GaAlSTeSe (space group P1), P1 order with 43% unlike pairs by DFT (PBEsol) => energy measured from that of the P1 ordering with an unlike-pair fraction of 71% 4.611 meV atom⁻¹